| Formula | System | Functional | Remark | Result |
|---|---|---|---|---|
| gaseous Ru(MeCp)(NH2) | name: amido(methylcyclopentadienyl)ruthenium | PBE0-D3(BJ)//ωB97X-D3(BJ) | not checked against measurements | vertical ionization potential 6.89 eV; IP_ad 6.73 eV; EA_ad 0.20 eV; vertical electron detachment energy of the anion 0.36 eV |
| gaseous ZnEt(NMe2) | name: (dimethylamido)(ethyl)zinc | B2GP-PLYP-D3(BJ)//ωB97X-D3(BJ) | not checked against measurements | vertical ionization potential 7.48 eV |
| gaseous Al(nBu)Cl2 | name: butyldichloroaluminium | PBE0-D3(BJ)//ωB97X-D3(BJ) | - | vertical ionization potential 9.92 eV; IP_ad 8.97 eV |
| gaseous Ti(NEtMe) | name: (ethylmethylamido)titanium | ωB97M-V//ωB97X-D3(BJ) | not checked against measurements; a ground state's spin is unsure | vertical ionization potential 5.82 eV; adiabatic ionization potential with rearrangement of the cation 5.55 eV; E(neutral) − E(anion) with both at the neutral equilibrium geometry 0.64 eV; EA_ad 0.76 eV |
| gaseous Ge(iPr)Cl3 | name: trichloro(isopropyl)germane | B2GP-PLYP-D3(BJ)//ωB97X-D3(BJ) | not checked against measurements | vertical ionization potential 10.62 eV; IP_ad 9.75 eV; EA_ad 1.18 eV; vertical electron detachment energy of the anion 2.95 eV |
| gaseous Zr(OiPr)3 | name: triisopropoxozirconium | PBE0-D3(BJ)//ωB97X-D3(BJ) | not checked against measurements | vertical ionization potential 5.87 eV; IP_ad 5.58 eV; E(neutral) − E(anion) with both at the neutral equilibrium geometry 0.13 eV; EA_ad 0.20 eV; vertical electron detachment energy of the anion 0.22 eV |
| gaseous GeMe2(OMe) | name: methoxodimethylgermanium | r²SCAN-D4//ωB97X-D3(BJ) | not checked against measurements | vertical ionization potential 7.41 eV; IP_ad 6.40 eV; E(neutral) − E(anion) with both at the neutral equilibrium geometry 0.68 eV; EA_ad 1.45 eV; vertical electron detachment energy of the anion 1.91 eV |
| gaseous CH2ClCH2Cl | name: 1,2-dichloroethane | CCSD(T)//ωB97X-D3(BJ) | - | vertical ionization potential 11.29 eV; IP_ad 10.69 eV |
| gaseous PPhCl2 | name: dichloro(phenyl)phosphine | r²SCAN-D4//ωB97X-D3(BJ) | not checked against measurements | vertical ionization potential 9.02 eV; IP_ad 8.30 eV; E(neutral) − E(anion) with both at the neutral equilibrium geometry 0.32 eV; EA_ad 1.30 eV; vertical electron detachment energy of the anion 3.38 eV |
| gaseous SiMe2Et | name: ethyldimethylsilicon | CCSD(T)//ωB97X-D3(BJ) | not checked against measurements | vertical ionization potential 7.22 eV; IP_ad 6.18 eV; E(neutral) − E(anion) with both at the neutral equilibrium geometry 0.40 eV; vertical electron detachment energy of the anion 1.48 eV |
| gaseous Ag(PF3) | name: (trifluorophosphine)silver | PBE0-D3(BJ)//ωB97X-D3(BJ) | not checked against measurements | vertical ionization potential 7.10 eV; IP_ad 6.51 eV; E(neutral) − E(anion) with both at the neutral equilibrium geometry 1.13 eV; EA_ad 1.44 eV; vertical electron detachment energy of the anion 1.57 eV |
| gaseous W(O)H2 | name: dihydridooxotungsten | r²SCAN-D4//ωB97X-D3(BJ) | not checked against measurements | vertical ionization potential 9.55 eV; IP_ad 8.34 eV; E(neutral) − E(anion) with both at the neutral equilibrium geometry 1.21 eV |